Crystal	Case	Theory	Remark	Classical barrier for hole capture at charge state -1 (configuration-coordinate diagram) [eV]
rutile tin(IV) oxide	N incorporated on the O sublattice (N_O), N↑ − N↓ equivalent to 1 μB at q = 0 and 0 μB at q = -1	DFT (r2SCAN)	from an extrapolated curve; such barriers missed their lab check, and real ones can be far lower	0.14